Computed values

Crystal, Case, Method, Remark, Result
AlSb (110) [F4̄3m] on Ag₃AsS₃ (112̄0) [R3c], -, r2SCAN+rVV10, -, work of separation (WoS) 0.76 J/m²; minimum interfacial distance 2.30 angstrom; potential step due to the interface dipole 0.34 eV
1L arsenene on a Pt (100) electrode, -, r2SCAN+rVV10 with HSE06 band edges, "this method failed a lab check: a barrier's change between two contacts, against spectra", ΦBn 0.904 eV; ΦBp 1.201 eV
amorphous-SiO₂/mostly crystalline HfO₂ interface with a layer of boron oxide, -, DFT (r2SCAN), a learned potential made the glass, threshold voltage shift -0.070 V; extra thickness 2.224 angstrom; excess energy per cation over the crystalline oxide 0.133 eV
1L GaSe on a graphite electrode, -, r2SCAN+rVV10, -, energy per unit area to separate the interface into unrelaxed slabs 0.280 J/m²; vertical separation dz at the interface 3.485 angstrom; work function Φ of the contact 4.315 eV; ΔE_vac on adding the sheet 0.224 eV
Ni₂Ge contact to SiGe (110), -, r2SCAN with HSE06 band edges, -, ΦBn 0.56 eV; ΦBp 0.47 eV
Pt₂Ge contact to diamond (100), -, r2SCAN with HSE06 band edges, this method failed its lab check, ΦBn 4.56 eV; ΦBp 0.74 eV
Nb₅N₆ (0001) [P6₃/mcm]/GeF₂ (101) [P2₁2₁2₁] stack, -, r2SCAN+rVV10 with HSE06 band edges, this method failed a lab check: a barrier's change between two metals on one substrate, ΦBn 1.82 eV; ΦBp 3.32 eV
ZnSiAs₂ (110) [I4̄2d]/Si (110) [Fd3̄m], -, r2SCAN+rVV10 with dielectric-dependent hybrid r2SCAN band edges, not checked against measurements, valence-band offset (ZnSiAs₂ minus Si) -0.18 eV; conduction-band offset (ZnSiAs₂ minus Si) 0.48 eV
Si0.84375Ge0.15625/Si0.5Ge0.5 on Si0.5Ge0.5(110), -, HSE06 + SOC, -, conduction-band offset (Si₀.₅Ge₀.₅ minus Si₀.₈₄₃₇₅Ge₀.₁₅₆₂₅) 0.214 eV; valence-band offset (Si₀.₈₄₃₇₅Ge₀.₁₅₆₂₅ minus Si₀.₅Ge₀.₅) -0.207 eV; theoretical energy gap of Si₀.₈₄₃₇₅Ge₀.₁₅₆₂₅ 0.984 eV; theoretical energy gap of Si₀.₅Ge₀.₅ 0.991 eV
Pt (001) on top of C (111) (diamond type), -, r2SCAN+rVV10 with HSE06 band edges, -, ΦBn 3.87 eV
K₂PtCl₆ (111) [Fm3̄m] on La₂O₃ (0001) [P3̄m1], -, r2SCAN+rVV10, -, work of separation (WoS) 0.56 J/m²; minimum interfacial distance 2.57 angstrom; potential step due to the interface dipole -0.39 eV
yttrium substitution for molybdenum at the MoSi₂(110)/Si(001) interface, areal density 0.56 × 10¹⁴ cm⁻², DFT (r2SCAN), another sort of site lies lower; an idealized interface; this method failed its lab check, ΔE_seg (MoSi₂ bulk → interface) -2.60 eV; n-SBH shift relative to the undoped interface -0.11 eV
Ti5Ge3 on 6H-SiC(000-1), -, r2SCAN with HSE06 band edges, this method failed its lab check, ΦBn 1.14 eV; ΦBp 1.77 eV
Tc (0001) [P6₃/mmc] on NbSe₂ (0001) [P6₃/mmc], -, r2SCAN+rVV10, -, work of separation (WoS) 2.02 J/m²; minimum interfacial distance 2.51 angstrom; CPD -0.84 eV
"ZrO₂/crystalline WZrN₂ interface, with 2 O/nm² at the interface", -, r2SCAN with HSE06 band edges, a learned potential made the glass; doubtful, ΦBp 3.973 eV
Sb (0001) on top of rutile-type SnO₂ (100), -, r2SCAN+rVV10, this method failed a lab check: a work of adhesion's change between two substrates, interfacial cleavage energy 0.42 J/m²; work of adhesion (capped at twice the metal surface energy) 0.42 J/m²
ZrO₂/Pt₃Be interface, -, r2SCAN with HSE06 band edges, a learned potential made the glass; doubtful, ΦBp 2.947 eV
P213 OsSi(100) on I4/mmm Na2HgO2(001), -, r2SCAN+rVV10 with HSE06 band edges, -, valence-band offset (OsSi minus Na₂HgO₂) 0.80 eV; conduction-band offset (OsSi minus Na₂HgO₂) -1.19 eV
PdSi(001)/Si(111) contact with P dopant atoms on interfacial Si sites, areal density 1.3 × 10¹⁴ cm⁻², DFT (r2SCAN), a nearly equal site gives another shift; an idealized interface; this method failed its lab check, energy for Si-site substitution in the PdSi interior with respect to the main interfacial site 0.97 eV
Zr₂Cu contact to GaN (0001̄), -, DFT (r2SCAN), -, specific interfacial energy -0.97 J/m²
HfO₂/largely disordered BeW interface, -, DFT (r2SCAN), a learned potential made the glass; this method failed its lab check, "Φm,eff 3.854 eV"
P2/c GdTaO4(001) on R-3m NaHF2(11-20), -, r2SCAN+rVV10, -, work of separation (WoS) 0.79 J/m²; minimum interfacial distance 2.32 angstrom; potential step due to the interface dipole 1.02 eV
Si₃N₄ (101̄0) [P31c]/WS₂ (0001) [P6₃/mmc], -, r2SCAN+rVV10 with HSE06 band edges, -, valence-band offset (Si₃N₄ minus WS₂) -0.16 eV; conduction-band offset (Si₃N₄ minus WS₂) 4.48 eV
"Al₂O₃/crystalline Ta₃HfN₄ interface, with 7 O/nm² at the interface", -, DFT (r2SCAN), a learned potential made the glass, "Φm,vac (separated metal slab) 5.749 eV"